compound	space group	method	result
rhombohedral Ba2 Ge1 Ni1	R3m	r²SCAN+rVV10	4p orbital population per Ge atom (occupied states) 3.8; occupied Ge 4p band centre relative to E$_{F}$ -2.05 eV
triclinic Cs1 Mo4 O28 P7	P$\bar{1}$	r²SCAN+U	5p orbital population per Cs atom (occupied states) 6.0; barycentre of the filled part of the Cs 5p band referenced to the valence band edge E$_{v}$ -6.78 eV; 4d orbital population per Mo atom (occupied states) 3.5; barycentre of the filled part of the Mo 4d band referenced to the valence band edge E$_{v}$ -4.47 eV; 3p orbital population per P atom (occupied states) 1.1; barycentre of the filled part of the P 3p band referenced to the valence band edge E$_{v}$ -6.50 eV
monoclinic Mg1 Rh3 Sb3 V2	Cc	r2SCAN	5p orbital population per Sb atom (occupied states) 3.7; barycentre of the filled part of the Sb 5p band referenced to the valence band edge E$_{v}$ -3.49 eV
hexagonal In3 Pt1 Rh2 Y3	P$\bar{6}$2m	r2SCAN	4d orbital population per Y atom (occupied states) 2.0; occupied Y 4d band centre relative to E$_{F}$ -2.36 eV; 4d orbital population per Rh atom (occupied states) 8.5; occupied Rh 4d band centre relative to E$_{F}$ -2.23 eV; 5d orbital population per Pt atom (occupied states) 9.0; occupied Pt 5d band centre relative to E$_{F}$ -3.51 eV
C16H14N4O5	P-1	r²SCAN+rVV10	2p orbital population per C atom (occupied states) 2.6; barycentre of the filled part of the C 2p band referenced to the valence band edge E$_{v}$ -4.93 eV; 1s orbital population per H atom (occupied states) 0.7; barycentre of the filled part of the H 1s band referenced to the valence band edge E$_{v}$ -5.33 eV; 2p orbital population per O atom (occupied states) 4.4; barycentre of the filled part of the O 2p band referenced to the valence band edge E$_{v}$ -3.89 eV
rhombohedral Ba2 Ga2 Zn15	R$\bar{3}$m	r2SCAN	5p orbital population per Ba atom (occupied states) 6.0; occupied Ba 5p band centre relative to E$_{F}$ -13.25 eV; 3d orbital population per Zn atom (occupied states) 10; occupied Zn 3d band centre relative to E$_{F}$ -7.64 eV; 4s orbital population per Ga atom (occupied states) 1.5; occupied Ga 4s band centre relative to E$_{F}$ -6.34 eV
Sc3Ru	Pnma	r2SCAN	3d orbital population per Sc atom (occupied states) 1.8; occupied Sc 3d band centre relative to E$_{F}$ -1.63 eV; 4d orbital population per Ru atom (occupied states) 7.7; occupied Ru 4d band centre relative to E$_{F}$ -2.38 eV
orthorhombic Ag1 Ba1 Ge2	Cmcm	r2SCAN	5p orbital population per Ba atom (occupied states) 6.0; occupied Ba 5p band centre relative to E$_{F}$ -14.02 eV; 4d orbital population per Ag atom (occupied states) 9.8; occupied Ag 4d band centre relative to E$_{F}$ -5.40 eV; 4s orbital population per Ge atom (occupied states) 1.6; occupied Ge 4s band centre relative to E$_{F}$ -8.47 eV
W3MoB4	Imm2	r2SCAN	5d orbital population per W atom (occupied states) 4.9; occupied W 5d band centre relative to E$_{F}$ -4.34 eV; 4d orbital population per Mo atom (occupied states) 5.2; occupied Mo 4d band centre relative to E$_{F}$ -4.03 eV; 2p orbital population per B atom (occupied states) 2.5; occupied B 2p band centre relative to E$_{F}$ -6.04 eV
orthorhombic Al4 Au4 Ca3	Immm	r2SCAN	5d orbital population per Au atom (occupied states) 9.7; occupied Au 5d band centre relative to E$_{F}$ -5.38 eV; 3p orbital population per Al atom (occupied states) 2.6; occupied Al 3p band centre relative to E$_{F}$ -3.15 eV
Fe2NbIn	P4/mmm	r2SCAN	4d orbital population per Nb atom (occupied states) 4.4; occupied Nb 4d band centre relative to E$_{F}$ -2.32 eV; 3d orbital population per Fe atom (occupied states) 6.7; occupied Fe 3d band centre relative to E$_{F}$ -2.46 eV; 5s orbital population per In atom (occupied states) 1.1; occupied In 5s band centre relative to E$_{F}$ -6.69 eV
trigonal Pd6 Sn1 Y2	P$\bar{3}$m1	r2SCAN	5p orbital population per Sn atom (occupied states) 2.7; occupied Sn 5p band centre relative to E$_{F}$ -3.84 eV
monoclinic Ge2 Pd8 Si1	C2/m	r2SCAN	3p orbital population per Si atom (occupied states) 2.7; occupied Si 3p band centre relative to E$_{F}$ -4.31 eV
orthorhombic As2 Se1 Zn4	Cmcm	r2SCAN	3d orbital population per Zn atom (occupied states) 10; barycentre of the filled part of the Zn 3d band referenced to the valence band edge E$_{v}$ -7.31 eV; 4s orbital population per As atom (occupied states) 1.8; barycentre of the filled part of the As 4s band referenced to the valence band edge E$_{v}$ -11.05 eV; 4p orbital population per As atom (occupied states) 4.7; barycentre of the filled part of the As 4p band referenced to the valence band edge E$_{v}$ -2.74 eV
monoclinic ordered Ba$_{3}$PtBr$_{1.5}$Cl$_{0.5}$	C2/m	r²SCAN+rVV10	3p orbital population per Cl atom (occupied states) 5.8; occupied Cl 3p band centre relative to E$_{F}$ -6.76 eV
monoclinic Co2 La8 S1	C2/m	r2SCAN	3p orbital population per S atom (occupied states) 4.4; occupied S 3p band centre relative to E$_{F}$ -4.55 eV